- CeSn$_{3}$ (space group Pm$\bar{3}$m): r2SCAN+rVV10, corrected for spin-orbit coupling ΔE$_{f}$ -0.58 eV per atom [experimental value: formation enthalpy = -49.08 kcal/mol (AuCu3 type, 298 K, DTA)]
- NaBH$_{4}$ (space group P4$_{2}$/nmc): optB86b-vdW ΔE$_{f}$ -0.35 eV per atom [experimental value: NaBH4 (cubic, Fm-3m): formation enthalpy = -192 kJ/mol]